Calculations on monoclinic Br8 K1 Sc1 Sn2 [P2/m, no. 10] with r2SCAN+rVV10 yield an electrons per atom (filled shells, Br 4p) of 5.4 and a band centre from the valence band top (filled shells, Br 4p) of -2.23 eV.
With r2SCAN meta-GGA, we obtain for rhombohedral Cu3 S1 Se3 Ta1 [R3m, no. 160] an electrons per atom (filled shells, Cu 3d) of 9.7, a band centre from the valence band top (filled shells, Cu 3d) of -2.17 eV, an electrons per atom (filled shells, Ta 5d) of 4.0, an electrons per atom (filled shells, Se 4p) of 4.6, a band centre from the valence band top (filled shells, Se 4p) of -3.27 eV and an electrons per atom (filled shells, S 3p) of 4.6.
With r2SCAN meta-GGA, we obtain for orthorhombic Al2 Ni1 Yb1 [Cmcm, no. 63] an electrons per atom (filled shells, Yb 5d) of 2.1, a band centre from the Fermi level (filled shells, Yb 5d) of -2.99 eV, an electrons per atom (filled shells, Yb 4f) of 13.6, a band centre from the Fermi level (filled shells, Yb 4f) of -0.63 eV, an electrons per atom (filled shells, Ni 3d) of 8.9 and a band centre from the Fermi level (filled shells, Ni 3d) of -2.16 eV.
With r2SCAN+rVV10, we obtain for C8H8ClIO [P21/c] an electrons per atom (filled shells, I 5p) of 5.0, a band centre from the valence band top (filled shells, I 5p) of -1.33 eV, an electrons per atom (filled shells, Cl 3p) of 5.1 and a band centre from the valence band top (filled shells, Cl 3p) of -3.10 eV.
Calculations on tetragonal As2 Ni1 Rh1 Sr1 [I-4m2, no. 119] with r2SCAN meta-GGA yield an electrons per atom (filled shells, Ni 3d) of 8.9, a band centre from the Fermi level (filled shells, Ni 3d) of -2.05 eV, an electrons per atom (filled shells, Rh 4d) of 8.4, a band centre from the Fermi level (filled shells, Rh 4d) of -3.15 eV, an electrons per atom (filled shells, As 4s) of 1.7 and a band centre from the Fermi level (filled shells, As 4s) of -11.86 eV.
Calculations on monoclinic O6 Sn1 Sr2 Zr1 [P2_1/c, no. 14] with r2SCAN meta-GGA yield an electrons per atom (filled shells, O 2p) of 5.1 and a band centre from the valence band top (filled shells, O 2p) of -1.54 eV.
With r2SCAN meta-GGA, we obtain for Ca6PdAg2 [Immm] an electrons per atom (filled shells, Pd 4d) of 9.7, a band centre from the Fermi level (filled shells, Pd 4d) of -2.51 eV, an electrons per atom (filled shells, Ag 4d) of 9.9 and a band centre from the Fermi level (filled shells, Ag 4d) of -5.27 eV.
Calculations on Gd3Cu3Sb4 [I-43d] with r2SCAN meta-GGA yield an electrons per atom (filled shells, Sb 5s) of 1.6, a band centre from the valence band top (filled shells, Sb 5s) of -9.57 eV, an electrons per atom (filled shells, Sb 5p) of 3.8 and a band centre from the valence band top (filled shells, Sb 5p) of -2.86 eV.
Calculations on tetragonal Au11 Pd10 Sn3 [P4mm, no. 99] with r2SCAN meta-GGA yield an electrons per atom (filled shells, Pd 4d) of 9.4, a band centre from the Fermi level (filled shells, Pd 4d) of -2.68 eV, an electrons per atom (filled shells, Au 5d) of 9.8, a band centre from the Fermi level (filled shells, Au 5d) of -4.28 eV, an electrons per atom (filled shells, Sn 5s) of 1.4 and a band centre from the Fermi level (filled shells, Sn 5s) of -7.69 eV.
Calculations on monoclinic Ag1 Br8 K1 La2 [P2/m, no. 10] with r2SCAN+rVV10 yield an electrons per atom (filled shells, K 3p) of 6.0, a band centre from the valence band top (filled shells, K 3p) of -12.48 eV, an electrons per atom (filled shells, Ag 4d) of 9.9, a band centre from the valence band top (filled shells, Ag 4d) of -1.95 eV, an electrons per atom (filled shells, La 5d) of 1.6 and an electrons per atom (filled shells, La 4f) of 0.2.
With r2SCAN meta-GGA, we obtain for hexagonal Ga3 Ge2 Mn1 Y3 [P-62m, no. 189] an electrons per atom (filled shells, Y 4d) of 2.2, a band centre from the Fermi level (filled shells, Y 4d) of -2.69 eV, an electrons per atom (filled shells, Mn 3d) of 5.7, a band centre from the Fermi level (filled shells, Mn 3d) of -2.98 eV, an electrons per atom (filled shells, Ga 4s) of 1.1 and a band centre from the Fermi level (filled shells, Ga 4s) of -6.82 eV.
Calculations on Sr2Y3Te6 [C2/m] with r2SCAN+rVV10 yield an electrons per atom (filled shells, Y 4d) of 2.0, an electrons per atom (filled shells, Te 5s) of 1.7, a band centre from the Fermi level (filled shells, Te 5s) of -12.08 eV, an electrons per atom (filled shells, Te 5p) of 4.9 and a band centre from the Fermi level (filled shells, Te 5p) of -3.68 eV.
Calculations on triclinic C8H16Cl3N4S2Sb [P-1, no. 2] with r2SCAN+rVV10 yield an electrons per atom (filled shells, Cl 3p) of 5.6 and a band centre from the valence band top (filled shells, Cl 3p) of -1.88 eV.
Calculations on hexagonal Ga5 Mo1 [P6_322, no. 182] with r2SCAN meta-GGA yield an electrons per atom (filled shells, Mo 4d) of 5.6, a band centre from the Fermi level (filled shells, Mo 4d) of -2.16 eV, an electrons per atom (filled shells, Ga 4s) of 1.0, a band centre from the Fermi level (filled shells, Ga 4s) of -6.28 eV, an electrons per atom (filled shells, Ga 4p) of 1.9 and a band centre from the Fermi level (filled shells, Ga 4p) of -4.64 eV.
With r2SCAN+U, we obtain for cubic Al1 O6 Sr2 U1 [Fm-3m, no. 225] an electrons per atom (filled shells, Al 3p) of 0.7, a band centre from the valence band top (filled shells, Al 3p) of -4.55 eV, an electrons per atom (filled shells, U 6d) of 1.8, a band centre from the valence band top (filled shells, U 6d) of -4.14 eV, an electrons per atom (filled shells, U 5f) of 2.6 and a band centre from the valence band top (filled shells, U 5f) of -1.75 eV.
With r2SCAN meta-GGA, we obtain for LaZr3F15 [R3m] an electrons per atom (filled shells, La 5d) of 0.9, a band centre from the valence band top (filled shells, La 5d) of -2.80 eV, an electrons per atom (filled shells, La 4f) of 0.2, a band centre from the valence band top (filled shells, La 4f) of -2.02 eV, an electrons per atom (filled shells, Zr 4d) of 1.4 and a band centre from the valence band top (filled shells, Zr 4d) of -2.91 eV.